DFT results

compound  system  functional  remark  result
bare Ge(100), with buckled dimers (p(2×2))  surface Ge atom (bonded to 3 Ge, and to C of the adsorbate; 0.4 Å below the adsorbate-free surface's top heavy atom; one of 2 alike) beside the adsorbed product of the step InMe2* → InMe* + Me* (earlier: InMe3 dissociates at its bond to Me), coverage 0.78 per nm²  r2SCAN ΔSCF on r2SCAN+rVV10 geometries  its lab check passed, but had no case like this; a 3p hole stands in for the 3d one; the product may have lower forms  core-level Ge 3d5/2 binding energy (from the vacuum level of the adsorbate-free surface, calibrated to one measured line) 33.79 eV; core-level Ge 3d5/2 binding-energy shift (relative to the substrate's own line) -0.01 eV; initial-state part of the Ge 3d5/2 shift (relative to the substrate's own line) -0.17 eV; final-state (screening) part of the Ge 3d5/2 shift (relative to the substrate's own line) 0.16 eV
Ir(111)-(2×2) with 0.25 ML of O in fcc sites  Ge atom (bonded to 4 Cl, and to O of the surface) of intact adsorbed GeCl4, coverage 0.98 per nm²  RPBE ΔSCF on r2SCAN+rVV10 geometries  its lab check passed, but had no case like this; a 3p hole stands in for the 3d one; at best metastable, as a reacted form is lower  core-level Ge 3d5/2 binding energy (from the Fermi level, calibrated to one measured line) 30.72 eV